SrMgZn4 (P6/mmm) / MS1 / density of states within about 0.2 eV of the Fermi level: 0.371 states/eV per atom
CaHfPt2Sn (I-4m2) / rev-vdW-DF2 / density of states within about 0.2 eV of the Fermi level: 0.636 states/eV per atom / shear modulus (Hill average): 27.41 GPa / Young's modulus (Hill average): 75.90 GPa / elastic constant C11: 125.8 GPa / elastic constant C12: 94.72 GPa / elastic constant C13: 94.70 GPa
Ta8Al (I4/mmm), -0.5% biaxial strain in the (001) plane / DFT-HSE06 / density of states within about 0.2 eV of the Fermi level: 0.712 states/eV per atom / energy relative to the unstrained cell: 0.621 meV/atom / mean in-plane stress, positive in tension: -1.214 GPa
WRu (Pmma) / vdW-DF2 / density of states within about 0.2 eV of the Fermi level: 1.187 states/eV per atom / mean Fermi velocity: 3.502 10⁵ m/s